Computed values

r2SCAN with HSE06 band edges predicts that a Ni self-interstitial in Ca4NiO6 (space group R-3c) (remark: further charges may be stable) has a classical energy barrier for hole capture by multiphonon emission at charge +1 of 0.38 eV.
r2SCAN with HSE06 band edges gives interstitial V in LaVO4 (space group P21/c) a classical energy barrier for hole capture by multiphonon emission at charge +2 of 0.84 eV.
r2SCAN+rVV10 with HSE06 band edges gives Nb on Ti's site in TiSnO3 (space group P21/m) a classical energy barrier for hole capture by multiphonon emission at charge 0 of 0.72 eV and a luminescence band maximum for radiative capture of a hole by the defect with charge 0 of 1.54 eV.
r2SCAN+rVV10 with HSE06 band edges gives Cl on O's site in Te3SeO8 (space group P-1) (site 2i at 0.32 0.36 0.07) (remark: further charges may be stable) a classical energy barrier for hole capture by multiphonon emission at charge 0 of 0.15 eV.
r2SCAN with HSE06 band edges gives Pb on Bi's site in kyawthuite (BiSbO4) (space group C2/c) a classical electron capture barrier ΔEb (initial charge 0) of 2.02 eV.
r2SCAN with HSE06 band edges gives Al on Ge's site in AgAlGe2O6 (space group C2/c) (remark: further charges may be stable) a classical electron capture barrier ΔEb (initial charge 0) of 0.20 eV.
r2SCAN with HSE06 band edges predicts that a substitutional Fe impurity at the Mg site in MgTe2O5 (space group Pbcn) (remark: further charges may be stable) has a classical electron capture barrier ΔEb (initial charge +1) of 0.37 eV and a luminescence peak if a centre of charge +1 captures an electron radiatively of 1.01 eV.
r2SCAN+rVV10 with HSE06 band edges predicts that Ni on Bi's site in SrBi2O4 (space group C2/m) (site 4i at 0.42 0 0.73) (remark: further charges may be stable) has a classical energy barrier for hole capture by multiphonon emission at charge -1 of 0.39 eV.
r2SCAN with HSE06 band edges predicts that a Sn self-interstitial in Ruddlesden-Popper Sr2SnO4 (space group I4/mmm) has a classical electron capture barrier ΔEb (initial charge +4) of 0.09 eV.
r2SCAN+rVV10 with HSE06 band edges gives O on Te's site in Rb5LiO2Te (space group P4/mmm) a classical electron capture barrier ΔEb (initial charge +1) of 0.39 eV.
r2SCAN with HSE06 band edges predicts that a substitutional Fe impurity at the Mg site in monoclinic MgWO4 (remark: further charges may be stable) has a classical energy barrier for hole capture by multiphonon emission at charge 0 of 2.55 eV.
r2SCAN with HSE06 band edges gives an O self-interstitial in Ta2O3(TeO3)2 (space group P21/c) (remark: further charges may be stable) a classical electron capture barrier ΔEb (initial charge +1) of 0.09 eV.
DD-RSH-CAM predicts that a substitutional vanadium impurity at the Ga site in ZnInGaO4 (space group R3m) has a classical energy barrier for hole capture by multiphonon emission at charge 0 of 0.41 eV and a luminescence band maximum for radiative capture of a hole by the defect with charge 0 of 1.49 eV.
r2SCAN with HSE06 band edges gives a Ca self-interstitial in spurrite (Ca5Si2O8(CO3)) (remark: further charges may be stable) a classical energy barrier for hole capture by multiphonon emission at charge +1 of 0.27 eV.
r2SCAN with HSE06 band edges gives a substitutional vanadium impurity at the In site in In2O3 (space group Pbcn) (remark: further charges may be stable) a classical energy barrier for hole capture by multiphonon emission at charge +1 of 0.55 eV.